DFT results

* bare TiN(100) versus amorphous SiO2 with 4.1 OH per nm², initial uptake of WCl5 after the inhibitor butanethiol (100 Pa; a full layer wherever it stays), precursor at 10 Pa: transition-state theory on optB88-vdW//r²SCAN+rVV10 (no better than guessing on published processes) (remark: r2SCAN+rVV10 missed its lab check on sticking probabilities; first steps on ideal surfaces, not a film's selectivity; one patch of a glass that a learned potential made; the limits are for a further step that takes 1 s or no time; the slab has a lower form; this approach missed its lab check on selectivity; uptake on TiN(100) is rough) lower bound of log10 of the TiN(100)-to-SiO₂ uptake-rate ratio at 250 °C -28.8, lower bound of log10 of the TiN(100)-to-SiO₂ uptake-rate ratio at 400 °C -26.0, lower bound of log10 of the TiN(100)-to-SiO₂ uptake-rate ratio at 550 °C -24.0, log10 of the TiN(100)/SiO₂ uptake rate ratio, upper limit, at 250 °C -25.4, log10 of the TiN(100)/SiO₂ uptake rate ratio, upper limit, at 400 °C -20.3, log10 of the TiN(100)/SiO₂ uptake rate ratio, upper limit, at 550 °C -16.9